Calculated properties

BiSeCl in Pnma, neutral Se-site vacancy, 24-atom cell, from the pure elements; revPBE+D3(BJ) (remark: doubtful: it includes the strain energy of another functional's geometry); E_f: 1.66 eV